slab model of the antipolar orthorhombic Pbca Hf0.5Zr0.5O2 (001) surface (free-standing, 6 cation layers), orientation given in the axes of a 10.0 × 5.2 × 5.1 Å cell, Hf planes alternating with Zr planes, 2 HF per surface, in-plane cell area 53 Å²; r²SCAN+rVV10 (remark: not checked against measurements); ⟨d(F–cation)⟩ for surface F bound to 1 cation 1.96 Å; mean Bader charge on surface fluorine atoms coordinated to 1 cation -0.74 e; average bond length d_avg of surface O coordinated to 2 metal atoms 1.98 Å; average q_Bader of surface O bound to 2 cations -1.27 e; average bond length d_avg of surface O coordinated to 3 metal atoms 2.09 Å; average q_Bader of surface O bound to 3 cations -1.31 e